With r2SCAN, we obtain for RhAuIn2 (space group P4/mmm) a cell volume per atom of 18.1 A^3/atom.